Crystal, System, Theory, ⟨d(Si–N)⟩ over 4 N neighbors of the defect Si [Å]
GaN, "Sc dopant on a Ga site neighboring a Si dopant on a Ga site, charge +1, C1 symmetry", RPBE at r²SCAN's lattice, 1.775